| Formula | Space group | System | Method | Remark | Result |
|---|---|---|---|---|---|
| Ag0.75Cu0.25InTe2 | I-42d | random solid solution | r2SCAN+rVV10 | - | atomic volume 32.5 A^3/atom |
| Ba3SrNb2O9(0001) slab | P-3m1 | outermost layer half a plane of Sr, subsurface BaO3 | r²SCAN | - | scalar surface stress ½ Tr f (positive if tensile) 0.2 N/m |
| AgCd2GaSe4 | I-42m | Vac_Cd | HSE | further charges may be stable | (-1/-2) defect level above the top of the valence band 0.59 eV; (-1/-2) defect level below the bottom of the conduction band 0.85 eV |
| La3NiAlS7(10-10) slab | P63 | outermost layer half a plane of Ni, subsurface S, from the bulk band edges | r²SCAN | - | electron affinity (EA) 3.93 eV |
| AlN | - | B_i diffusion, q=-1, unpaired electrons: 2 | RPA+ on r2SCAN's orbitals | If the spin changes on the way, to 0 unpaired electrons, the barrier in r2SCAN could be as low as 0.70 eV; In HSE06 the form with 0 unpaired electrons is 0.08 eV lower, and its own barrier is 0.64 eV; this method missed its lab check | hopping barrier within the (0 0 1) plane 1.97 eV |
| MgAu2Ga(0001) slab | P63/mmc | outermost layer half a plane of Au, subsurface Mg | r²SCAN | - | E_vac − E_F 3.81 eV |
| KTP-type KGeO(PO4) | - | Vac_O, site 4a at 0.23 0.55 0.69 | r2SCAN with HSE06 band edges | - | emission FWHM at room temperature for hole capture in charge state 0 0.84 eV |
| Co2VGa | Fm-3m | neutral Va_Co, Co-rich | r²SCAN | - | unrelaxed E_form 1.69 eV; variation of the total magnetic moment -3 μB |
| In6Se7(10-1) slab | P21/m | outermost layer Se, subsurface Se and In | r2SCAN+rVV10 | - | scalar surface stress ½ Tr f (positive if tensile) 0.0 N/m |
| perovskite LaInO3 | - | La_In | r2SCAN with HSE06 band edges | - | no. of unpaired e⁻ (charge +1) 1; no. of unpaired e⁻ (charge 0) 0.00 |
| ZrMo2O8 | C2/m | Zr_Mo | r2SCAN+rVV10 with HSE06 band edges | further charges may be stable | no. of unpaired e⁻ (charge +4) 2; no. of unpaired e⁻ (charge +3) 1; no. of unpaired e⁻ (charge +2) 0.00; no. of unpaired e⁻ (charge +1) 1; no. of unpaired e⁻ (charge -2) 0.00 |
| Na2NbO2(AsO4) | C2/c | (001)-oriented surface, outermost layer half a plane of O, subsurface O, NaOAs, Nb, 2 O, O, 2 Na, O, 2 O, Nb, NaOAs, O, 2 O and O | r²SCAN | - | E_SS − E_V (filled surface states) 0.51 eV; scalar surface stress ½ Tr f (positive if tensile) 0.3 N/m |
| orthorhombic LaScO3 | Pnma | La_Sc | r2SCAN with HSE06 band edges | - | spectral width of the emission at room temperature (e⁻ capture, initial q = +1) 0.66 eV |
| BeSiAsP | I212121 | Vac_Be | r2SCAN with HSE06 band edges | further charges may be stable | (+2/0) defect level above the top of the valence band 0.20 eV; (+2/0) defect level below the bottom of the conduction band 1.32 eV; (0/-1) defect level above the top of the valence band 0.34 eV; (0/-1) defect level below the bottom of the conduction band 1.19 eV; (-1/-2) defect level above the top of the valence band 0.75 eV; (-1/-2) defect level below the bottom of the conduction band 0.78 eV |
| Sr3Ga2As4(10-1) slab | C2/c | outermost layer Ga, subsurface As, from the bulk band edges | r2SCAN+rVV10 | - | electron affinity (EA) 2.59 eV |
| β-Si3N4 | - | P_Si-Hf_Si complex | PBE0 | some electrons of Hf_Si(-2) may be the host's own | E_b (positive if bound) for Hf_Si⁻² + P_Si⁻¹ -> (Hf_Si–P_Si)⁻³ 1.36 eV |